Computed values

| formula | system | functional | remark | In 1s binding energy shift without final-state effects, relative to the In average in the defect-free film [eV] | defect-induced initial-state shift in the In 1s binding energy of the same atom [eV] |
|---|---|---|---|---|---|
| amorphous InGaZnO4 of low density (5.53 g/cm³) | In atom (bonded to 5 O; 3.47 Å from the defect) at interstitial H (charge -1; as H on metal; nearest metals Ga at 1.6 Å, Zn at 2.0 Å, Ga at 2.6 Å, Zn at 3.1 Å and In at 3.2 Å) | r2SCAN meta-GGA | not checked against measurements; a learned potential made the glass; usually not the lowest form at this charge; without the cell's charged background, about 0.2 eV higher per unit of positive charge; with the core hole its sign may differ | 0.13 | 0.01 |